Computed values

| compound | case | functional | remark | Franck–Condon level for -1 → -2 above the valence band top of 4H-SiC [eV] | Franck-Condon shift in the final state of the -1 → -2 charge transition [eV] | Franck–Condon level for -2 → -1 above the valence band top of 4H-SiC [eV] | Franck-Condon shift in the final state of the -2 → -1 charge transition [eV] | configuration coordinate displacement ΔQ for the -1/-2 transition [amu^½ Å] |
|---|---|---|---|---|---|---|---|---|
| vacancy on the Si site near the SiO2-on-4H-SiC(1-100) interface | d = 1.1 Å into 4H-SiC (interface 2), bonds to 3 C + 1 O | HSE06 hybrid DFT | one site in one model; a metastable level; includes a wider rearrangement of the stack; its rebonding leaves an atom further out short of a bond; a broken-symmetry spin state; this method missed its lab check | 2.62 | 0.35 | 1.80 | 0.47 | 1.2 |